Calculated properties

Crystal; Space group; System; Theory; Remark; E_kink [meV]; Estimated mean separation of thermally excited kinks (25 °C, independent-kink approximation) [nm]; Estimated mean separation of thermally excited kinks (200 °C, independent-kink approximation) [nm]; Estimated mean separation of thermally excited kinks (400 °C, independent-kink approximation) [nm]
Al; Fm3̄m; kink in the A-type step on the (111) surface, calculated on vicinal (659) with 9.4 Å wide terraces and a kink–kink distance of 9.9 Å, no reconstruction; GGA-PBEsol; "the same calculation in r2SCAN+rVV10 missed its lab check; not converged with the slab's thickness or the k-mesh"; 73; 2.7; 1.1; 0.78
Cu; Fm3̄m; kink in a ledge lying along [11̄0] on the (110) surface plane, calculated on vicinal (10 11 2̄) with 9.4 Å wide terraces and a kink–kink distance of 10.1 Å, no reconstruction; LDA on rescaled PBEsol geometries; "the same calculation in r2SCAN+rVV10 missed its lab check; not converged with the slab's thickness or the k-mesh"; 180; 140; 11; 3.1